Computed values

Task: estimate the HSE06 result for Mg₂SnY₃ in P3̄m1.
Answer: density of states within about 0.2 eV of the Fermi level 0.442 states/eV per atom

Task: estimate the rMS-RPBEl result for NpPd₂Si₂ in I4/mmm (remark: not the ground state).
Answer: density of states within about 0.2 eV of the Fermi level 1.911 states/eV per atom, spin polarisation near the Fermi level 65.89 % and largest spin moment on one atom 3.595 μB

Q: What does PBEsol give for Hf4Nb4Mo in I4/mmm (+1.2% uniaxial strain along [100])?
A: The density of states within about 0.2 eV of the Fermi level is 1.458 states/eV per atom, the energy relative to the unstrained cell is 1.132 meV/atom and the uniaxial stress, positive in tension is 1.786 GPa.

Task: estimate the HSE06 result for CsCd4Bi3 in P4/mmm (+1.2% uniaxial strain along [110]).
Answer: density of states within about 0.2 eV of the Fermi level 0.080 states/eV per atom

Task: estimate the HSE06 result for Ni₃PdPt₂ in P3m1.
Answer: density of states within about 0.2 eV of the Fermi level 0.319 states/eV per atom, spin polarisation near the Fermi level -22.30 % and largest spin moment on one atom 1.383 μB

Q: What does WC give for InSnW₆ in Pm3̄?
A: The density of states within about 0.2 eV of the Fermi level is 0.543 states/eV per atom.

Q: What does WC give for Au (+1.2% [110] uniaxial strain)?
A: The density of states within about 0.2 eV of the Fermi level is 0.291 states/eV per atom and the mean Fermi velocity is 13.24 10⁵ m/s.

Task: estimate the PBEsol result for Ag₂Au₆GeSb in C2 (keeping the Ag₂Au₆InSb lattice).
Answer: density of states within about 0.2 eV of the Fermi level 0.258 states/eV per atom